- Y₂Cr₄Ga₃N₃ (C2/c): r2SCAN volume 13.7 Å³/atom
- Hf₄AuAlN₂ (P6̄m2): r2SCAN unscreened plasma energy of free electrons 3.60 eV, least unscreened plasma energy over polarisations 1.95 eV, lowest plasmon 15.34 eV, plasmonic quality −ε1/ε2 at 633 nm 0.09, sunlight absorbed by an opaque piece 44 %, daylight through a 10 nm film 26 %
- SrMg₄Ag (Pmma): r2SCAN width of hyperbolic range 0.00 eV, mean interband ε2 from 800 to 2500 nm 36
- C₄H₁₂N₆O₄S₂ (C2/c): r2SCAN+rVV10 energy above hull 149 meV/atom, cohesive energy 4.19 eV/atom, density 1.70 g/cm³
- cobalt(III) phosphate (P2₁/c): r2SCAN+U distance to the next valence band of its spin 0.00 eV
- NaPb₂InCl₆ (R3): r2SCAN+rVV10 shifted to the HSE06 gap refractive index at long wavelengths 2.02, electronic permittivity 4.08, refractive index at 589 nm 2.10, birefringence at long wavelengths 0.005, birefringence at 589 nm 0.014, Abbe number 16
- LiErSn (P63mc): HSE06 (remark: 4f levels left out) theoretical band gap 0.00 eV
- Fr₂HgPoS (P2₁/m): r2SCAN+rVV10 electrons per atom (filled shells, Hg 5d) 9.9, band centre from the valence band top (filled shells, Hg 5d) -6.66 eV, electrons per atom (filled shells, Po 6p) 4.9, band centre from the valence band top (filled shells, Po 6p) -1.31 eV, electrons per atom (filled shells, S 3p) 5.2, band centre from the valence band top (filled shells, S 3p) -1.11 eV
- Cr4Mn3 (I4/mmm): r2SCAN nearest neighbours (Cr–Cr) 2.60 Å, nearest neighbours (Cr–Mn) 2.61 Å
- Ta₂CrB₆ (P6/mmm): r2SCAN interband ε2 (0.5 eV) 63, interband ε2 (0.75 eV) 55, interband ε2 (1 eV) 44, interband ε2 (1.25 eV) 37, interband ε2 (1.5 eV) 33, interband ε2 (2 eV) 21
- ScFe₆Ge₆ (Cmcm): r2SCAN electrons per atom (filled shells, Ge 4p) 3.0, band centre from the Fermi level (filled shells, Ge 4p) -4.21 eV
- Pd8Bi2Se (Immm): r2SCAN permittivity at 633 nm (ε1) -5.2, permittivity at 633 nm (ε2) 19
- Ba₂Pd₄PtSb₃ (P4̄m2): r2SCAN interband ε2 (3 eV) 6.8, interband ε2 (5 eV) 6.4
- La₇RuCl₁₂ (R3̄): r2SCAN+rVV10 electrons per atom (filled shells, La 5d) 1.7, band centre from the valence band top (filled shells, La 5d) -3.47 eV, electrons per atom (filled shells, La 4f) 0.2, band centre from the valence band top (filled shells, La 4f) -3.04 eV, electrons per atom (filled shells, Ru 4d) 7.2, band centre from the valence band top (filled shells, Ru 4d) -2.47 eV
- RhPdPtSb (P4/nmm): r2SCAN electrons per atom (filled shells, Sb 5s) 1.5, band centre from the Fermi level (filled shells, Sb 5s) -10.81 eV, electrons per atom (filled shells, Sb 5p) 3.1, band centre from the Fermi level (filled shells, Sb 5p) -5.13 eV
- YTi₂In₄ (I4/mmm): r2SCAN field gradient Vzz (In) -10.7 ×10²¹ V/m², field gradient's asymmetry (In) 0.12, quadrupole coupling size (In) 200 MHz, highest NQR line (In) 33.3 MHz